the reaction HCOOH* → COOH* + H* on Mo(110) precovered with 1.1 PhMe per nm² (1.75 nm² cell) was studied in rev-vdW-DF2 (remark: not checked against measurements), where its reaction energy (each species adsorbed separately) equals -0.49 eV. Within r²SCAN+rVV10, the reaction O-Mn(C5H5)* + H2O + H2O → O-Mn(OH)* + CpH + H2O (co-reactant's ligand exchange; following O-H* + MnCp2 → O-Mn(C5H5)* + CpH; the grafted Mn is bonded to one O and one OH of the surface) on α-cristobalite SiO2(101) with 4.9 single silanols per nm² (1.63 nm² cell) (remark: not checked against measurements; the reference surface isn't in its lowest form; the reference surface relaxed to a lower form) is found to have a co-adsorption energy of both molecules before reaction (negative if bound) of -1.78 eV. Within r²SCAN, C2/m β-Ga₂O₃ with 1.67% P substitution on the Ga sublattice (6.3×10²⁰ dopants/cm³) (neutral dopant in a periodic supercell, site coordinated by 4 O, undoped r2SCAN lattice parameters, C_s site symmetry, without SOC) (remark: not checked against measurements) is found to have a band velocity relative to the undoped band's (corrected for the array's band folding, at the Fermi surface) of 0.99, a spectral weight kept by the unfolded band (at the Fermi surface) of 98 %, a share of the band on P (at the Fermi surface) of 0.4 % and a share of the band on the replaced atom before doping (at the Fermi surface) of 0.8 %. an extra Ag atom in amorphous HfO2 (charge 0, mean over cells' lowest sites) was studied in r²SCAN (remark: this method missed its lab check; a learned potential made the glass; an electronic state is unsure), where its distance from Ag to its nearest atom equals 2.31 Å. dissociation of adsorbed H₂O₂ into 2 adsorbed OH on Ir(111) at an O precoverage of 9.7 nm⁻² (supercell area of 1.03 nm²) was studied in r²SCAN+rVV10//rev-vdW-DF2 (remark: the same calculation in rev-vdW-DF2 missed its lab check on clean surfaces' barriers; the layer rearranges into a higher form than its reference, and a lower one may exist; a structure isn't fully relaxed; the search may have missed a lower arrangement of the layer), where its activation barrier from the adsorbed reactant equals 0.25 eV and its reverse activation barrier from the separately adsorbed products equals 2.07 eV. the reaction Ti(N(CH3)2)3(Cp)* + H* → Ti(N(CH3)2)3* + CpH* on Si-terminated C54-TiSi2(111) precovered with 13.2 H per nm² (supercell area of 1.82 nm²) was studied in optB88-vdW//rev-vdW-DF2 (remark: the same calculation in rev-vdW-DF2 missed its lab check on clean surfaces' barriers; the layer has a lower arrangement that the search missed; the surface itself rearranges; the layer rearranges into a lower form than its reference; the search may have missed a lower arrangement of the layer; may include a further rebuilding of the surface; the clean surface's value is doubtful; the barrier may be too low, as DFT didn't follow the whole path; only an estimate, as no saddle converged; it binds differently on the clean surface; the clean surface's cell may differ in width), where its energy of the transition state less that on the clean surface, both relative to the gas equals -0.13 eV. Within r²SCAN+rVV10, one Bi adatom at the triangular-microfaceted B step of the Zn(0001) surface (remark: this method missed its lab check on metal adatoms; probably depends on the cell's size; one such structure, met by chance) is found to have an adsorption energy from the free atom, once it has entered or rearranged the surface of -2.798 eV. Within PBEsol on HSE06 geometries, W incorporated on the Zr sublattice in monoclinic ZrO₂ (charge -1, spin 3/2, about C1 symmetry, nucleus: O with 2 Zr at 2.04 to 2.13 Å and 1 W at 2.12 Å, 2.12 Å from the atom with the most spin) is found to have an isotropic ¹⁷O hyperfine coupling a of 2.21 MHz, an axial ¹⁷O hyperfine coupling b (A∥ = a + 2b) of 1.14 MHz, a quadrupole coupling eQVzz/h of ¹⁷O of -2.20 MHz and a net spin on the atom (in its Voronoi cell) of 0.085 electrons. Within HSE06 on r²SCAN geometries, an O atom (bonded to 1 In, 1 Ga and 2 Zn; 3.05 Å from the defect) at an O vacancy (charge +2; the missing O was bonded to 1 In, 1 Ga and 2 Zn; nearest metals Ga at 2.0 Å, Zn at 2.1 Å, Zn at 2.5 Å, In at 2.7 Å and Ga at 3.5 Å) in amorphous In-Ga-Zn-O (In:Ga:Zn = 1:3:2) (remark: such values missed their lab check; a learned potential made the glass; includes a lasting rearrangement of the glass; the sign means little, as η is near 1) is found to have a quadrupole coupling C_Q of ¹⁷O of 2.69 MHz. Within HSE06 on r²SCAN geometries, an O atom (bonded to 4 In; 2.58 Å from the defect) at an O vacancy (charge +2; the missing O was bonded to 3 In; nearest metals In at 2.3 Å, In at 2.5 Å, In at 3.2 Å, In at 3.6 Å and In at 3.7 Å) in amorphous In-Zn oxide (In:Zn = 5:1) (remark: such values missed their lab check; a learned potential made the glass; includes a lasting rearrangement of the glass) is found to have a quadrupole coupling C_Q of ¹⁷O of 2.86 MHz. An O atom (bonded to 3 In and 1 Ga; 3.60 Å from the defect) at interstitial H (charge +1; as a hydroxyl; nearest metals Ga at 2.5 Å, In at 2.7 Å, In at 2.9 Å, Zn at 3.1 Å and Ga at 3.1 Å) in amorphous In-Ga-Zn-O (In:Ga:Zn = 2:3:1) was studied in r²SCAN (remark: not checked against measurements; a learned potential made the glass; without the cell's charged background, about 0.2 eV higher per unit of positive charge; with the core hole its sign may differ), where its initial-state O 1s binding-energy shift (relative to its element's mean in the defect-free film) equals 0.42 eV and its initial-state O 1s binding-energy shift (relative to the same atom without the defect) equals -0.05 eV. the gas-phase oxidative addition Rh(EtCp) + CH3OH → RhH(CH3O)(EtCp) was studied in transition-state theory with Eckart tunneling on r²SCAN-D4//ωB97X-D3(BJ) (remark: the same calculation in ωB97M-V missed its lab check on rates; needs a change of spin, so may be far slower; another path, which needs no crossing of spins, may set the rate; may be far slower at low pressure), where its log10 of the rate constant in cm³ molecule⁻¹ s⁻¹ (100 °C, singlet path, high-pressure limit) equals -9.9, its log10 of the rate constant in cm³ molecule⁻¹ s⁻¹ (200 °C, singlet path, high-pressure limit) equals -11.1, its log10 of the rate constant in cm³ molecule⁻¹ s⁻¹ (300 °C, singlet path, high-pressure limit) equals -11.8 and its log10 of the rate constant in cm³ molecule⁻¹ s⁻¹ (400 °C, singlet path, high-pressure limit) equals -12.4.